formula & symmetry & method & near-Fermi-level density of states (DOS, window half-width ≈ 0.4 eV) [states/eV per atom] \\
\hline
TiNi₂Si₂ & I4/mmm & BEEF-vdW & 0.692 \\